Computed values

We ran rVV10 on Ti3Se2S4 (space group C2/m) and found that its volume is 21 Å³ per atom.

We ran SevenNet-0 (machine-learned potential) on Pb3Ga2O6 (space group I4/mmm) (remark: without LO-TO splitting) and found that its top optical phonon is 530 cm⁻¹.

When ZrVAg (space group P4/nmm) (under 5 GPa pressure) is calculated with AM05, the density of states within about 0.2 eV of the Fermi level is 0.774 states/eV per atom.

We ran PBEsol on Nb2Mo3Al (space group R-3m) and found that its resistivity at 300 K is 17 μΩ cm.

When Ni4AlGe3 (space group Im-3m) is calculated with r²SCAN, the density is 8.127 g/cm³, the mean distance to the nearest neighbour is 2.515 Å, the lattice constant a is 5.809 Å, the mean distance from Al to its 8 nearest neighbours is 2.515 Å and the mean distance from Ge to its 8 nearest neighbours is 2.515 Å.

When Ag5Co (space group P4/mmm) is calculated with PBEsol, the density is 10.58 g/cm³, the mean distance to the nearest neighbour is 2.740 Å, the lattice constant a is 2.803 Å, the lattice constant c is 11.95 Å and the mean distance from the Ag site to its 12 nearest neighbours is 2.827 Å.

When Ta2Nb (space group I4/mmm) is calculated with PBEsol, the density of states within about 0.2 eV of the Fermi level is 1.342 states/eV per atom, the mean Fermi velocity is 5.059 10⁵ m/s, the shear modulus (Hill average) is 58.75 GPa, the Young's modulus (Hill average) is 160.5 GPa, the elastic constant C11 is 285.5 GPa and the elastic constant C12 is 152.3 GPa.

We ran PBEsol on CaHfN2 (space group P4/nmm) and found that its calculated smallest direct gap is 1.668 eV.